First-principles data

With HLE16, we obtain for LiNa2BiCl6 (R3) a calculated VBM–CBM gap of 4.72 eV.
With r2SCAN-L, we obtain for PTe (I4/mmm) an electronic DOS in a window of about ±0.2 eV centered on the Fermi energy of 0.399 states/eV per atom and an average vF of 10.02 10⁵ m/s.
With MGGAC, we obtain for Zn2Ga3AlO8 (R-3m) (+3% biaxial strain in the (0001) plane) a calculated VBM–CBM gap of 3.40 eV.
With GGA-PBEsol, we obtain for Hf2TaCN (R3m) a ρ(300 K) of 31.4 micro-ohm cm.
Calculations on D022 TaNi3 (+2.4% biaxial strain in the (100) plane, other dimensions held) with EAM (force field) yield an E_strained − E_unstrained of 17.89 meV/atom and a mean in-plane normal stress in the tension-positive convention of 9.303 GPa.
With PET-OMat-S (machine-learned potential), we obtain for Nb2Cr3Mo (R-3m) a V/N of 14.9 Å³/atom.
With PET-OMat-S (machine-learned potential), we obtain for NiAu2In4 (R-3m) a bulk modulus of 63 GPa.
Calculations on BaCa3Zn2 (P4mm) with r²SCAN (remark: without LO-TO splitting) yield a highest-frequency Γ mode without LO–TO splitting of 171 cm^-1.
Calculations on AgGaGeSe4 (I-4) (+2.4% uniaxial strain along [100], other dimensions held) with GGA-PBEsol (remark: doubtful) yield a low-frequency dielectric constant of 12.2.
With PET-OMAD-S (machine-learned potential), we obtain for Tl2SbBi (I-42d) a bulk modulus of 34 GPa.
Calculations on Li2SnF6 (P-31m) with GGA-PBEsol yield a low-frequency dielectric constant of 7.3.
With HISS+SOC, we obtain for InGa5B2N8 (R3m) a calculated minimum direct band gap of 3.005 eV and a directionally averaged hole effective mass (harmonic mean) of 0.750 mₑ.
Calculations on L12 Pt3Ag (Pm-3m) (+1.6% uniaxial strain along [001], other dimensions held) with r²SCAN yield an average vF of 4.299 10⁵ m/s, an E_strained − E_unstrained of 3.375 meV/atom and a uniaxial stress (tension positive) of 4.154 GPa.
Calculations on Pd4Al3 (Immm) with AM05 yield an electronic DOS in a window of about ±0.4 eV centered on the Fermi energy of 0.378 states/eV per atom.
Calculations on AgAlSe2O8 (C2/m) with GAM yield a formation energy per atom of -0.86 eV/atom.
Calculations on NbCu2Al3 (P4/mmm) (on the lattice of NbPd2Al3) with r²SCAN yield a mean nearest-neighbor separation of 2.656 Å and an average distance from the Cu site to its 8 nearest neighbors of 2.609 Å.
With r²SCAN, we obtain for V6PtIn (Pm-3) (remark: doubtful: the average over energy may be far from the value at the Fermi level itself, and can even change the other way) an electronic DOS in a window of about ±0.2 eV centered on the Fermi energy of 1.237 states/eV per atom.
With GGA-PBEsol, we obtain for Sc4Mo4Sn3Ge (I4mm) an electronic DOS in a window of about ±0.4 eV centered on the Fermi energy of 0.764 states/eV per atom.
With HSE06+D3(BJ), we obtain for TaNb2S6H3 (Cm) (remark: doubtful) an average electron effective mass of 0.90 mₑ.
With HSE, we obtain for SrAg4Zn (P-6m2) a calculated VBM–CBM gap of 0.00 eV.
Calculations on Ni2AuCu (C2/m) with r²SCAN (remark: doubtful) yield an electronic DOS in a window of about ±0.4 eV centered on the Fermi energy of 0.859 states/eV per atom and a maximum zone-centre vibrational frequency of the computational cell of 247.7 cm^-1.
Calculations on Sn2S3Te (P3m1) with rVV10 yield a formation energy per atom of -0.34 eV/atom.
Calculations on Bi3InS6 (R3m) with N12 yield a directionally averaged hole effective mass (harmonic mean) of 1.128 mₑ.
Calculations on MgPb2SSe2 (Cmc21) with r²SCAN yield a lowest zone-center optical phonon frequency (negative if imaginary) of 34.74 cm^-1.
With r²SCAN, we obtain for Cd2Mg4S5O (Cm) a V/N of 21.4 Å³/atom.
With HSE, we obtain for Ti3NbRu (R3m) a V/N of 16.1 Å³/atom.
Calculations on Sr3PbSe4 (P4/mmm) (-0.5% biaxial strain in the (001) plane) with GGA-PBEsol yield a V/N of 29.2 Å³/atom.
Calculations on BN (P-6m2) (-1.5% uniaxial strain along [1-100]) with rev-vdW-DF2 yield an E_strained − E_unstrained of 5.433 meV/atom and a uniaxial stress (tension positive) of -12.96 GPa.
With DFT-LDA, we obtain for InSb3SeTe5 (R3m) a formation energy per atom of -0.20 eV/atom.
Calculations on CaAl2B2O7 (R32) (at 2 GPa) with DFT-LDA yield a calculated minimum direct band gap of 4.722 eV.
With r2SCANh, we obtain for K2SnH6 (P-3m1) a calculated minimum direct band gap of 2.293 eV.
Calculations on BaMg2H6 (P4/mmm) with r²SCAN yield a V/N of 13.8 Å³/atom.